Simulation summary

RuCoAl2 in No. 225, (110) surface, 8.2 Å thick film | DFT-PBEsol | mean distance to the nearest neighbour: 2.485 Å | distance between the film's outermost nuclei: 6.231 Å | shortest distance between two atoms: 2.450 Å
Cd2AsCl in No. 156, (11-20) surface, 4.5 Å thick film | DFT-PBE | mean distance to the nearest neighbour: 2.564 Å | distance between the film's outermost nuclei: 3.347 Å | shortest distance between two atoms: 2.536 Å
perovskite BaZrS3, (001) surface, 10.4 Å thick film | DFT-PBEsol | mean distance to the nearest neighbour: 2.592 Å | distance between the film's outermost nuclei: 9.652 Å | shortest distance between two atoms: 2.342 Å
baddeleyite-type HfO2, (010) surface, 7.7 Å thick film | DFT (LDA) | mean distance to the nearest neighbour: 1.995 Å | distance between the film's outermost nuclei: 6.716 Å | shortest distance between two atoms: 1.902 Å